Calculations on the reaction GeH4(g) + Cl* → H* + GeH3Cl(g) (exchange with a surface group; the two bonds swap partners) at a surface Si atom on Cl-covered Si(001)-2×1, strained by −1.5% in its plane (2.29 nm² cell) with RPBE//r²SCAN+rVV10 (remark: not checked against measurements; includes a rearrangement after desorption) yield an energetic span δE, max(E$_j$ − E$_i$) with state j after state i, desorption included of 2.25 eV.
Calculations on the etch step (*O)2SiF2 + HF(g) + H2O(g) → (*O)SiF3 + *OH + H2O(g) (HF breaking the Si-O back bond, with H2O as the proton's relay) on silanol-terminated alpha-quartz SiO$_2$ (0001) surface, 9.7 OH nm⁻², all geminal (1.44 nm² cell) with ωB97M-V//r²SCAN+rVV10 with a CCSD(T) cluster correction (remark: r2SCAN+rVV10 missed its lab check on barriers; a better way to the gas may need less; a higher saddle may lie on the way; a lower path may exist; the saddle covers only a later part of the step) yield a highest overall barrier between any state and a later state, with the desorption step counted of 1.32 eV.
Calculations on outward diffusion of O at the Rh(110) surface (1.6 O atoms/nm², from its most stable site 2.15 to 4.3 Å deep to that up to 2.15 Å deep) with RPBE on rescaled rev-vdW-DF2 geometries yield an overall barrier height excluding zero-point energy of 1.00 eV.